tetragonal Zr₂HfSi₂ (P4/mbm, #127) / r²SCAN / net magnetic moment μ: 0.00 Bohr magnetons per atom
tetradymite (Bi₂Te₂S) (R3̄m, #166) / optB86b-vdW / net magnetic moment μ: 0.00 Bohr magnetons per atom
rhombohedral In₂₄Sc₇LuS₄₈ (R3, #146) / r2SCANh / net magnetic moment μ: 0.00 Bohr magnetons per atom
Sc6CoBi2 (P-62m) / r2SCAN+rVV10 / net magnetic moment μ: 0.36 Bohr magnetons per atom